Formula	Symmetry	Method	Result
V2TaGe6	C222	r2SCAN meta-GGA	density ρ 8.833 g/cc; mean nearest-neighbour distance 2.591 Å; cell parameter a 4.871 Å; length of lattice vector b 8.377 Å; unit-cell parameter c 6.622 Å; mean distance between the vanadium site and the 10 closest atoms 2.720 Å
SbB₄P₅	R3m, no. 160	r2SCAN meta-GGA	density ρ 3.750 g/cc; mean nearest-neighbour distance 2.014 Å; cell parameter a 3.189 Å; unit-cell parameter c 48.24 Å; mean distance between the antimony site and the 4 closest atoms 3.042 Å
Ga₆Zr₅	Cmmm, no. 65	r2SCAN meta-GGA	density ρ 6.994 g/cc; mean nearest-neighbour distance 2.619 Å; cell parameter a 3.872 Å; length of lattice vector b 27.69 Å; unit-cell parameter c 3.873 Å; mean first-shell distance ⟨R⟩ for the Zr site 3.174 Å
HfGeO₄	P2₁/c, no. 14	r2SCAN meta-GGA	density ρ 8.064 g/cc; mean nearest-neighbour distance 1.918 Å; cell parameter a 5.497 Å; length of lattice vector b 4.632 Å; unit-cell parameter c 5.486 Å; conventional unit cell angle β 111.7 °